| Formula | Case | Theory | Remark | Result |
|---|---|---|---|---|
| otherwise clean Si(001)-2×1 with rebonded SB steps | reaction Cl* + H* → HCl(g) (recombinative desorption) at the two atoms of the upper terrace's last dimer (Si-Cl and Si-H), 4.73 nm² cell | RPBE//r2SCAN+rVV10 | not checked against measurements; other bonds change too; the steps were kept buckled, though a level form with spins is lower in some methods | ΔE to the non-interacting products (reaction energy) 2.28 eV |
| W(110) + 3.5 Cl nm⁻² (terrace) | etch step *WO2Cl + *Cl → WO2Cl2(g) (the W is an adatom, and takes Cl from the terrace), 1.13 nm² cell | rev-vdW-DF2//r2SCAN+rVV10 | not checked against measurements | ΔEr for forming the separated products 4.69 eV; surface reaction energy before product desorption 0.35 eV; product desorption energy 4.34 eV |
| amorphous Al2O3 with 7.2 OH per nm² | reaction OH* + phenol → OPh* + H2O, 1.11 nm² cell | rev-vdW-DF2//r2SCAN+rVV10 | not checked against measurements; one patch of a glass that a learned potential made; the slab has a lower form | ΔE_rxn (separated reactants → adsorbed products) -0.63 eV |
| CH3NH2* → CH2NH2* + H* on the Si-terminated tetragonal MoSi2(112) surface | - | optB88-vdW//rev-vdW-DF2 | not checked against measurements | ΔE_rxn (species adsorbed separately) 0.02 eV |